DFT results

* ordered Mg0.75Zn0.25Se0.5S0.5 (Cm, No. 8): PBEsol volume 23.4 Å³ per atom
* ZrO2 (P42/nmc), (101) surface, 5.9 Å film: PBEsol mean distance to the nearest neighbour 2.086 Å, distance between the film's outermost nuclei 4.491 Å, shortest distance between two atoms 2.053 Å
* In2GaTe2Se (P3m1), (11-20) surface, 6.3 Å film: PBEsol density of states within about 0.2 eV of the Fermi level 0.181 states/eV per atom
* ordered WSe1.5Te0.5 (Cm, No. 8), point defect Te_{W}[0] (site 2 of 3), 24-atom supercell, referenced to the pure elements: MACE-MPA-0 (machine-learned potential) (remark: doubtful: it includes the strain energy of another functional's geometry) formation energy 3.31 eV
* ordered CdSe0.5Te0.5 (P3m1, No. 156), (11-20) face, 8.8 Å slab: PBEsol (remark: doubtful: it includes the strain energy of another functional's geometry) surface energy 0.24 J/m²
* Na2CuInP2 (P-4m2, No. 115), (0 0 1) face, 14.2 Å slab: PBE surface energy 0.24 J/m²
* BAs (P63/mmc), sheet, 1 layer: rev-vdW-DF2 ionization energy 5.06 eV
* Hf2Au (I4/mmm, No. 139), (0 0 1) face, 17.3 Å slab: PW91 density of states within about 0.2 eV of the Fermi level 1.063 states/eV per atom
* SiGe5N8 (Pm), neutral N vacancy (site 2 of 8), 28-atom cell, from the pure elements: PBE (remark: doubtful: it includes the strain energy of another functional's geometry) formation energy 2.22 eV
* ordered Ga0.5Al0.5P (P3m1, No. 156), point defect Pb_{Al} (site 2 of 3), 1 in every 9 substituted: r²SCAN (remark: doubtful) net spin moment of the cell 0.125 μB, largest spin moment on one atom 0.014 μB
* In2AlN3 (Cmc21, No. 36), point defect In_{i}[0], 24-atom supercell, referenced to the pure elements: PBE (remark: doubtful: it includes the strain energy of another functional's geometry) formation energy 8.46 eV
* AgCuSn (I4/mmm, No. 139), (0 0 1) face, 12.8 Å slab: PBE surface energy 0.42 J/m²